* BaNi2O15Sc8 (Cmc2_1): r2SCAN+U heat of formation -3.45 eV atom⁻¹
* α-manganese(II) selenide (Fm-3m): DFT-r2SCAN (remark: without scattering by spins) r2SCAN phonon thermal conductivity in the a direction at 300 K from Boltzmann transport theory 4.70 W/m-K, component of the lattice thermal conductivity tensor along b at 300 K (DFT-r2SCAN, BTE) 4.70 W/m-K, lattice thermal conductivity along [001] at 300 K obtained by solving the BTE with r2SCAN force constants 4.70 W/m-K, isotopically pure average lattice thermal conductivity at 300 K (r2SCAN, BTE) 4.73 W/m-K, lattice thermal conductivity along the most conductive direction at 300 K (BTE, r2SCAN) 4.70 W/m-K